MACE-MPA-0 (machine-learned potential) run on KPd2O3 (potassium palladium oxide) [R-3m, No. 166], neutral O-site vacancy (V_O), 24-atom supercell, referenced to the pure elements finished: energy of formation = 2.61 eV
PBE run on Ga2Al2PAs3 [P1], neutral Ga-on-As antisite (site 2 of 3), 32-atom cell, from the pure elements finished: energy of formation = 2.37 eV
PET-OMat-S+D3(BJ) (machine-learned potential) run on PbCdI4 (lead cadmium iodide) [R-3m, No. 166], neutral I-site vacancy (V_I) (next to 3 Cd), 24-atom supercell, referenced to the pure elements finished: energy of formation = 2.67 eV
PET-OMat-S (machine-learned potential) run on Ni2MnIn [Fm-3m], neutral In-on-Ni antisite, 32-atom cell, from the pure elements finished: energy of formation = 1.57 eV
AM05 run on Ti5Si3C [P63/mcm, No. 193], neutral C-on-Si antisite (C_Si), 36-atom supercell, referenced to the pure elements (remark: doubtful: it includes the strain energy of another functional's geometry) finished: energy of formation = 2.27 eV
PBE+D3 run on BiSb3SeTe5 [Cm, No. 8], neutral Te-site vacancy (V_Te) (site 2 of 5), 30-atom supercell, referenced to the pure elements (remark: doubtful: it includes the strain energy of another functional's geometry) finished: energy of formation = 1.48 eV
PBEsol run on Mo2STe3 [P3m1, No. 156], neutral Te-site vacancy (V_Te) (site 1 of 3), 24-atom supercell, referenced to the pure elements (remark: doubtful: it includes the strain energy of another functional's geometry) finished: energy of formation = 2.85 eV
PBE run on Ti3MoSi4 (titanium molybdenum silicide) [Pmmm, No. 47], neutral Mo-on-Ti antisite (Mo_Ti) (site 3 of 3), biaxially strained by -1.5% in the (010) plane (ordered-cell indices), supercell of 32 atoms, chemical potentials of the pure elements (remark: doubtful: it includes the strain energy of another functional's geometry) finished: energy of formation = 1.24 eV
PBE run on GeSi3 [P3m1, No. 156], neutral Si-site vacancy (V_Si) (site 7 of 9), 36-site supercell, μ_Si at the Si-rich limit (remark: doubtful: it includes the strain energy of another functional's geometry) finished: energy of formation = 3.13 eV
MACE-MPA-0 (machine-learned potential) run on ZnPb intermetallic [Pm-3m, No. 221], neutral interstitial O (O_i), 32-site supercell, μ_Pb at the Pb-rich limit finished: energy of formation = -1.97 eV
MACE-MPA-0 (machine-learned potential) run on Sc2InGaO6 (scandium indium gallium oxide) [R3, No. 146], neutral In-site vacancy (V_In), 40-atom supercell, referenced to the pure elements finished: energy of formation = 7.18 eV
r²SCAN run on CaFeP2O7 [P-1], neutral O vacancy (site 7 of 7), 44-atom cell, from the pure elements (remark: doubtful: it includes the strain energy of another functional's geometry) finished: energy of formation = 4.78 eV
LDA run on Mo2S2SeTe [P3m1, No. 156], neutral S-site vacancy (V_S) (site 2 of 2), 24-atom supercell, referenced to the pure elements finished: energy of formation = 4.04 eV
WC run on ScGa2AlO6 (scandium gallium aluminum oxide) [R3, No. 146], neutral Al-on-Sc antisite (Al_Sc), 40-atom supercell, referenced to the pure elements (remark: doubtful: it includes the strain energy of another functional's geometry) finished: energy of formation = 1.38 eV
PBE run on Ge5SiN8 [I-4, No. 82], neutral Ge-site vacancy (V_Ge) (site 2 of 2), 28-atom supercell, referenced to the pure elements finished: energy of formation = 7.59 eV
SevenNet-0 (machine-learned potential) run on FeNi4 intermetallic [I4/m, No. 87], neutral Fe-site vacancy (V_Fe), 30-site supercell, μ_Fe at the Fe-rich limit finished: energy of formation = 1.40 eV